In$_{2}$O$_{3}$ in the amorphous phase, O atom (bonded to 4 In; 3.52 Å from the defect) at two interstitial H from a split H2 (charge 0; as one H on metal and a hydroxyl; the metals nearest to either H are In at 1.9 Å, In at 2.1 Å, In at 2.6 Å, In at 2.6 Å and In at 3.1 Å) / r2SCAN meta-GGA (remark: not checked against measurements; a learned potential made the glass; includes a lasting rearrangement of the glass; with the core hole its sign may differ) / initial-state O 1s binding-energy shift (relative to its element's mean in the defect-free film) 0.13 eV / initial-state O 1s binding-energy shift (relative to the same atom without the defect) -0.10 eV